DFT results

Calculations on monoclinic AuAsTe4 (space group C2/m) with r2SCAN+SOC yield an average DOS within approximately ±0.2 eV of the Fermi level of 0.484 states/eV per atom.

With optB86b-vdW, we obtain for rhombohedral Sn4Cu2In (space group R-3m) an average DOS within approximately ±0.2 eV of the Fermi level of 0.393 states/eV per atom.

With PBEsol, we obtain for orthorhombic FeTi2Hf (space group Immm) an average DOS within approximately ±0.2 eV of the Fermi level of 1.038 states/eV per atom, an average Fermi velocity of 2.416 10⁵ m/s, a Hill shear modulus of 66.37 GPa, an E_Hill of 172.3 GPa, a ν (Hill average) of 0.298 and a longitudinal sound speed in the polycrystalline material of 5.130 km s⁻¹.

Calculations on Mo4W5 (space group P-3m1) (on the lattice of Ta4W5) with LDA yield an average DOS within approximately ±0.2 eV of the Fermi level of 0.563 states/eV per atom.

Calculations on tetragonal CuPt2W (space group P4/mmm) (+1.5% (100) biaxial strain) with LDA yield an average DOS within approximately ±0.2 eV of the Fermi level of 0.456 states/eV per atom, an average Fermi velocity of 5.595 10⁵ m/s, an E_strained − E_unstrained of 9.569 meV per atom and a mean biaxial stress (tension positive) of 7.137 GPa.

Calculations on NiPtAs2 (space group P-3m1) with r2SCAN yield an average DOS within approximately ±0.2 eV of the Fermi level of 0.528 states/eV per atom and an average Fermi velocity of 5.895 10⁵ m/s.

Calculations on tetragonal ordered YTe0.5Se0.5 (space group P4mm) with OFR2 yield an average DOS within approximately ±0.2 eV of the Fermi level of 0.472 states/eV per atom and an average Fermi velocity of 5.426 10⁵ m/s.

Calculations on trigonal AlGa3P2Sb2 (space group P3m1) (-1% uniaxial strain parallel to [11-20]) with LDA yield an average DOS within approximately ±0.2 eV of the Fermi level of 0.044 states/eV per atom.

Calculations on Sr2Au (space group Pnnm) (+2.4% biaxial strain in the (010) plane, other dimensions held) with LDA yield an average DOS within approximately ±0.2 eV of the Fermi level of 0.588 states/eV per atom.

With HSE06, we obtain for Fe3PbSi2 (space group P-6m2) an average DOS within approximately ±0.2 eV of the Fermi level of 0.326 states/eV per atom, a spin polarization near the Fermi level of 1.98 % and a largest on-site spin moment of 2.922 Bohr magnetons.

Calculations on hexagonal Cd5Rb (space group P6/mmm) (lattice fixed to that of RbAu5) with rev-vdW-DF2 yield an average DOS within approximately ±0.2 eV of the Fermi level of 0.428 states/eV per atom.

Calculations on rhombohedral Ga3InAsSb3 (space group R3m) with HSE06 yield an average DOS within approximately ±0.2 eV of the Fermi level of 0.032 states/eV per atom.